First-principles data

ordered WGe$_{0.5}$Si$_{1.5}$ (Cmmm) / r2SCAN / density of electronic states g(E) within roughly 0.4 eV on either side of the Fermi level: 0.121 states/eV per atom
Ge2Si (Imm2), at 4 GPa / GW (G0W0 from PBEsol) / calculated electronic band gap: 0.9 eV
MnSe (Fm-3m) / PBE (remark: not the ground state) / net magnetic moment μ: 2.3 Bohr magnetons per atom
Ge$_{2}$SbGaTe$_{5}$ (P3m1), -0.5% (0001) biaxial strain / rev-vdW-DF2 / (0001) out-of-plane strain: 0.637 %
ordered Ta$_{0.5}$Nb$_{0.5}$As$_{0.5}$P$_{0.5}$ (Imm2) / PBE / cell parameter a: 3.390 Å / unit-cell edge length b: 3.417 Å / lattice constant c: 11.61 Å / ρ: 9.380 g cm⁻³ / average nearest-neighbour interatomic distance: 2.564 Å / min. Ta–1NN distance: 2.534 Å
AlInPCl (R3m) / PBE+D3(BJ) (remark: doubtful) / harmonic average of the effective mass of holes over crystal directions: 0.407 m0
tetragonal Ca$_2$O$_6$ScTa (P4/mmm) / HSE06 / calculated direct band gap: 3.537 eV
RhPt2Pd2Au3 (P2/m), -1% biaxial strain in the (001) plane / LDA (remark: doubtful) / largest atomic spin magnetic moment: 0.000 Bohr magnetons
AgCuB$_{2}$C$_{2}$ (P$\bar{3}$m1) / PBEsol / E$_{form}$: 0.3 eV/atom
AlB$_{5}$N$_{6}$ (P$\bar{6}$2m) / HSE03 / calculated direct band gap: 4.857 eV
wurtzite GaP / GFN1-xTB (tight binding) / relative energy vs. the sphalerite-type polymorph: 7.73 meV per atom
BaS (P6$_{3}$/mmc), [1$\bar{1}$00] axis strained uniaxially by +0.8% / PBE+D3 / lowest zone-center optical phonon frequency (negative if imaginary): 48.89 cm^-1
ordered Sn$_{0.5}$Ge$_{0.5}$S$_{2}$, atomically thin sheet, uniaxially strained in-plane by +2%, normal to a shortest lattice vector / MS2 / valence band maximum below the vacuum level: 6.8 eV
Mn$_{6}$Li$_{2}$NaO$_{12}$ (P$\bar{3}$) / r2SCAN / largest atomic spin magnetic moment: 3.450 Bohr magnetons
Ta$_{7}$ZrSi$_{8}$ (Pmmm) / PET-MAD-S 1.6 (machine-learned potential) / lowest zone-center optical phonon frequency (negative if imaginary): -140.4 cm^-1
tetragonal WSi$_{2}$, -0.75% (100) biaxial strain / PBE / lowest zone-center optical phonon frequency (negative if imaginary): 257.2 cm^-1